[TM] AuSn [Pnma], (100) surface, 4.3 Å film: work function Φ = 4.35 eV
[r²SCAN] CaCoF4 [I41/a], (101) face, t_film = 9.4 Å: CBM depth below vacuum = 2.29 eV
[r²SCAN] Hf4MgZr5 [P4/mmm], (110) face, t_film = 8.9 Å: surface energy per unit area = 1.57 J/m2
[HSE] PtY2Zn3 [Pmm2], Al_Zn (next to 2 Pt and 1 Zn), on 1 of 24 sublattice sites (remark: doubtful: it includes the strain energy of another functional's geometry): substitution energy E_sub = -0.34 eV
[SevenNet-l3i5 (machine-learned potential)] HfMgO3 [R-3] (remark: without LO-TO splitting): highest Γ-point phonon frequency = 636 cm^-1
[GGA-PBEsol] Co3NiPt2Si3 [P3m1]: frequency of the lowest Γ-point optical mode (negative values denote imaginary frequencies) = 80.21 cm^-1
[PET-MAD-S 1.6 (machine-learned potential)] Al5Ca2Ga2 [P4/mmm], neutral Ga_Al (10-fold site), pure-element reservoirs, 36-atom supercell: formation energy = -0.14 eV
[r²SCAN] CS2Se3Y6 [C2/m], (010) face, t_film = 11.6 Å: work function Φ = 2.72 eV
[r²SCAN+SOC] C6Nb2Ta3Ti [P-1], neutral V_C (next to 2 Nb, 3 Ta and 1 Ti), pure-element reservoirs, 24-atom supercell (remark: doubtful: it includes the strain energy of another functional's geometry): formation energy = 0.67 eV
[r²SCAN] InPtZn [F-43m], (110) face, t_film = 4.3 Å: electronic density of states near the Fermi level (within about 0.2 eV) = 0.325 states/eV per atom
[r²SCAN] Ti3Cr2C2N3 [R-3m], neutral N vacancy (next to 6 Ti), 40-atom cell, from the pure elements: formation energy = 3.28 eV
[HSE] Sc5AgSe8 [F-43m]: cell volume per atom = 25.4 Å^3/atom
[r²SCAN] monteponite (CdO): median photon energy of the optical transitions = 5.712 eV
[HSE] Hf6MnN2V [Amm2]: formation enthalpy = -0.77 eV atom⁻¹
[PBEsol+DMFT] YNiZnSi2 [I-4m2], (100) surface, 5.9 Å film: calculated E_gap = 0.00 eV
[HSE] Ge2Te3 [P-31m]: electronic density of states near the Fermi level (within about 0.2 eV) = 0.306 states/eV per atom
[r²SCAN+SOC] Ti3Pt [Pm-3n], Pb substituting for Ti, 1 in 24: electronic density of states near the Fermi level (within about 0.4 eV) = 1.077 states/eV per atom
[r²SCAN] AlAs3GaIn2P [Cm]: crystallographic density D_x = 4.855 g/cm^3, ⟨d_NN⟩ = 2.480 angstrom, unit-cell edge length a = 28.04 angstrom, b-axis lattice constant = 4.118 angstrom, cell length c = 7.133 angstrom, cell angle beta (conventional cell) = 104.7 degrees
[GGA-PBEsol] AuGa2Pt2 [P4/mbm], (100) face, t_film = 14.8 Å: work function Φ = 5.02 eV
[GGA-PBEsol] AsCr3 [Pm-3n]: electronic density of states near the Fermi level (within about 0.4 eV) = 0.870 states/eV per atom
[HSE] CGaTi2 MAX phase [P63/mmc], O_C, on 1 of 8 sublattice sites: substitution energy E_sub = -3.15 eV
[HSE] In2LaMgPd4 [R-3m], (11-20) face, t_film = 11.3 Å: electronic density of states near the Fermi level (within about 0.2 eV) = 0.401 states/eV per atom
[r²SCAN+rVV10] FeIr4P3Y2 [P-4m2], Cr_Fe, on 1 of 4 sublattice sites: electronic density of states near the Fermi level (within about 0.4 eV) = 0.321 states/eV per atom, spin polarisation near the Fermi level = 13.05 %, net spin magnetisation per cell = 7.964 μ_B, largest local magnetic moment (spin contribution) = 2.754 μ_B
[HSE] C2CrSc2 [C2/m], (001) face, t_film = 11.0 Å: calculated E_gap = 0.00 eV
[HSE] Ca4Ga2In2NP3 [I4mm] (remark: doubtful: it includes the strain energy of another functional's geometry): energy relative to the composition-weighted average of Ca2InGaN2 and Ca2InGaP2 in their P4mm forms = 46.60 meV per atom
[GGA-PBEsol] In3Mg3PdRh2 [P-62m], Cu_Rh, on 1 of 6 sublattice sites: substitution energy E_sub = 0.98 eV
[GGA-PBEsol] AlFe2Mn [I4/mmm], Ga_Al, on 1 of 8 sublattice sites: net spin magnetisation per cell = 0.043 μ_B, largest local magnetic moment (spin contribution) = 2.174 μ_B
[SevenNet-l3i5 (machine-learned potential)] KGeF2Cl [P21/m], neutral F vacancy, 40-atom cell, from the pure elements (remark: doubtful: it relaxed to a cell whose proportions differ from the given one's by over 8%): formation energy = 4.26 eV
[MACE-MPA-0 (machine-learned potential)] CGe3Si [Cm]: frequency of the lowest Γ-point optical mode (negative values denote imaginary frequencies) = 83.60 cm^-1
[PET-MAD-S 1.6 (machine-learned potential)] K2Pt [Fm-3m], Cs_K, on 1 of 16 sublattice sites: substitution energy E_sub = -0.01 eV
[r²SCAN] F6IrK2 [P-3m1], neutral F_i, 27-atom simulation cell: net spin magnetisation per cell = 2 μ_B, largest local magnetic moment (spin contribution) = 0.592 μ_B
[TASK] BaMg6Sn2 [P4/mmm], neutral V_Ba, 36-atom simulation cell (remark: doubtful): electronic density of states near the Fermi level (within about 0.4 eV) = 0.292 states/eV per atom